HfTiZr2O2 (No. 6) (Pm order with 46% unlike pairs) was studied in MACE-MPA-0 (machine-learned potential), where its cell volume per atom equals 15 Å³ per atom. Within HSE06, W4Ni3 (No. 191) is found to have a cell volume per atom of 13 Å³ per atom.